BCl₃ on the (111) surface of rhodium by r²SCAN+rVV10//rev-vdW-DF2 (remark: the same calculation in rev-vdW-DF2 missed its lab check; the slab's lower magnetic state isn't used) -> adsorption energy (negative if bound) -1.76 eV, formation energy (against HCl(g), BH3(g) and H2(g)) -4.18 eV
Cl₂ on fluorinated m-HfO₂(1̄11), surface F density 18.3 × 10¹⁴ cm⁻², coverage 0.76 per nm², intact by RPBE-D3//r²SCAN+rVV10 (remark: not checked against measurements; the surface is metastable, as it has a lower form) -> adsorption energy (negative if bound) -0.16 eV
SiBr4 adsorbed on Si(100)-(2×1), with one Cl on each dimer atom, coverage 0.85 per nm², intact by ωB97M-V//r²SCAN+rVV10 (remark: not checked against measurements) -> adsorption energy (negative if bound) -0.39 eV
XeF₂ at the OH-terminated 4H-SiC(0001) surface, one OH per topmost Si, coverage 1.02 per nm², intact by RPBE-D3//r²SCAN+rVV10 (remark: not checked against measurements; an idealized termination) -> adsorption energy (negative if bound) -0.23 eV
atomic H adsorbed on bare WC(0001), ending in W, coverage 1.14 per nm² by RPBE (remark: the same calculation in r2SCAN+rVV10 missed its lab check) -> adsorption energy (negative if bound) -3.21 eV, adsorption energy (against half a free H2 molecule) -0.92 eV
NO on the rutile SnO₂(110) facet, hydroxylated with 4.7 terminal and 4.7 bridging OH per nm², coverage 0.78 per nm², intact by rev-vdW-DF2//r²SCAN+rVV10 (remark: not checked against measurements; the gap nearly closes, so it's sensitive to the cell and method; depends on the slab's thickness) -> adsorption energy (negative if bound) -0.28 eV
iPrOH adsorbed on hydroxylated hexagonal La2O3(0001), with 10.0 OH per nm², coverage 0.83 per nm², intact by r²SCAN+rVV10 (remark: not checked against measurements; one of several forms of this termination; the surface is metastable, as it has a lower form) -> adsorption energy (negative if bound) -1.19 eV
2-dimethylaminoethanol adsorbed on α-cristobalite SiO2(101) with 4.9 single silanols per nm², coverage 0.61 per nm², intact by r²SCAN+rVV10 (remark: this method missed its lab check) -> adsorption energy (negative if bound) -1.22 eV
SiMe3(NEt2) adsorbed on bare β-Mo2N(001), coverage 0.69 per nm², intact by r²SCAN+rVV10 (remark: this method missed its lab check; the surface is metastable, as it has a lower form) -> adsorption energy (negative if bound) -1.39 eV
atomic Br adsorbed on TiN(111), with a full layer of NH in the places of the next N, coverage 1.08 per nm² by rev-vdW-DF2 (remark: not checked against measurements; an idealized termination) -> adsorption energy (negative if bound) -2.55 eV, adsorption energy (against half a free Br2 molecule) -1.31 eV
TaCl₅ adsorption on Si₀.₅Ge₀.₅(100), each dimer OH-terminated at Si and H-terminated at Ge, in an alternating (zigzag) arrangement along the row, coverage 0.82 per nm², intact by rev-vdW-DF2//r²SCAN+rVV10 (remark: not checked against measurements; one random arrangement of the alloy) -> adsorption energy (negative if bound) -1.23 eV
adsorbed OH on clean RuAl(110), coverage 1.00 per nm², intact by vdW-DF2 (remark: the same calculation in r2SCAN+rVV10 missed its lab check) -> adsorption energy (negative if bound) -3.53 eV
ZrCp(NMe2)3 adsorbed on hydroxylated anatase TiO2(001), with 4.7 terminal OH per nm², coverage 0.78 per nm², intact by ωB97M-V//r²SCAN+rVV10 (remark: not checked against measurements; the real surface's reconstruction is left out; at best metastable, as a reacted form is lower in r2SCAN+rVV10) -> adsorption energy (negative if bound) -1.22 eV
SiCl₄/t-MoSi₂(112) (Si-terminated) by r²SCAN+rVV10//rev-vdW-DF2 (remark: the same calculation in rev-vdW-DF2 missed its lab check) -> adsorption energy (negative if bound) -0.42 eV, formation energy (against HCl(g), SiH4(g) and H2(g)) -3.75 eV
Ti(OiPr)4 adsorbed on Ru(0001), with a full layer of H in fcc hollows, coverage 0.63 per nm², intact by r²SCAN+rVV10 (remark: not checked against measurements) -> adsorption energy (negative if bound) -1.21 eV
TiF₄(ads) on freestanding ML-MoS₂, coverage 0.72 per nm², intact by r²SCAN+rVV10 (remark: not checked against measurements) -> adsorption energy (negative if bound) -0.34 eV
BuOH adsorbed on β-Si3N4(0001) with 6.0 NH2 and 6.0 NH per nm², coverage 0.67 per nm², intact by HSE06-D3//r²SCAN+rVV10 (remark: not checked against measurements) -> adsorption energy (negative if bound) -0.69 eV
CHCOH on the (111) surface of nickel by r²SCAN+rVV10//rev-vdW-DF2 (remark: the same calculation in rev-vdW-DF2 missed its lab check) -> adsorption energy (negative if bound) -3.45 eV, formation energy (against CH4(g), H2O(g) and H2(g)) 2.54 eV
bis(N,N'-diisopropylacetamidinato)magnesium adsorbed on hydroxylated α-Al2O3(0001), with 15.3 bridging OH per nm², coverage 0.73 per nm², intact by rev-vdW-DF2//r²SCAN+rVV10 (remark: not checked against measurements) -> adsorption energy (negative if bound) -1.38 eV
TiI4 adsorbed on bare Mo(110), coverage 0.89 per nm², intact by vdW-DF2 (remark: the same calculation in r2SCAN+rVV10 missed its lab check; partly dissociated, with a bond stretched by over 18%; at best metastable, as a reacted form is lower in r2SCAN+rVV10) -> adsorption energy (negative if bound) -3.60 eV
iPrOH adsorbed on Ge(100)-(2×1), with one Cl on each dimer atom, coverage 0.78 per nm², intact by ωB97M-V//r²SCAN+rVV10 (remark: not checked against measurements) -> adsorption energy (negative if bound) -0.48 eV
Cl(ads) on CoAl(110), Al/Co-terminated by rev-vdW-DF2 (remark: this method missed its lab check) -> adsorption energy (negative if bound) -3.82 eV, formation energy (against HCl(g) and H2(g)) -1.54 eV
adsorbed CHF₃ on bare Cu(111), coverage 1.14 per nm², intact by vdW-DF2 (remark: the same calculation in r2SCAN+rVV10 missed its lab check) -> adsorption energy (negative if bound) -0.17 eV
Si₂H₆ adsorbed on the amorphous InGaZnO₄ surface carrying 6.9 OH per square nanometre, coverage 0.86 per nm², intact by HSE06-D3//r²SCAN+rVV10 (remark: not checked against measurements; one small patch, and a learned potential made the glass; the surface is metastable, as it has a lower form; at best metastable, as a reacted form is lower in r2SCAN+rVV10) -> adsorption energy (negative if bound) -0.63 eV
SiClI3 adsorbed on Si-terminated C54-TiSi2(111) by optB88-vdW//rev-vdW-DF2 (remark: the same calculation in rev-vdW-DF2 missed its lab check) -> adsorption energy (negative if bound) -0.81 eV, formation energy (against HCl(g), SiH4(g), HI(g) and H2(g)) -3.64 eV
IrF₄ on Al/Ir-terminated IrAl(110) by optB88-vdW//rev-vdW-DF2 (remark: the same calculation in rev-vdW-DF2 missed its lab check) -> adsorption energy (negative if bound) -5.32 eV, formation energy (against Ir(s), HF(g) and H2(g)) -0.87 eV
atomic Cl adsorbed on Si-terminated NiSi2(111) precovered with 3.3 (EtCp) per nm², 1.54 nm² cell by r²SCAN+rVV10//rev-vdW-DF2 (remark: the same calculation in rev-vdW-DF2 missed its lab check on clean surfaces; the layer rearranges into a lower form than its reference; the search may have missed a lower arrangement of the layer) -> adsorption energy (negative if bound) -3.33 eV
surface-bound CH₂NH on PtSi (011) in the b < a < c axis setting, Si-terminated by rev-vdW-DF2 (remark: this method missed its lab check) -> adsorption energy (negative if bound) -2.01 eV, formation energy (against CH4(g), NH3(g) and H2(g)) 0.39 eV
SiH3(NMe2) adsorbed on fluorinated bixbyite Y2O3(111), with 3.1 bridging F per nm², coverage 0.52 per nm², intact by HSE06-D3//r²SCAN+rVV10 (remark: not checked against measurements) -> adsorption energy (negative if bound) -1.66 eV
WF5 adsorbed on W(110) by r²SCAN+rVV10//rev-vdW-DF2 (remark: the same calculation in rev-vdW-DF2 missed its lab check) -> adsorption energy (negative if bound) -4.37 eV, formation energy (against W(s), HF(g) and H2(g)) -5.36 eV
H₂ adsorbed on the (111) face of iridium with an existing adlayer of 3.1 acac/nm², 1.61 nm² cell, acac: acetylacetonate by RPBE//rev-vdW-DF2 (remark: the same calculation in rev-vdW-DF2 missed its lab check on clean surfaces; an adsorbed state may be short-lived; only a state on top of the layer, and a chemisorbed one may have been missed; it may split as it lands; the layer has a lower arrangement that the search missed; the search may have missed a lower arrangement of the layer) -> adsorption energy (negative if bound) 0.06 eV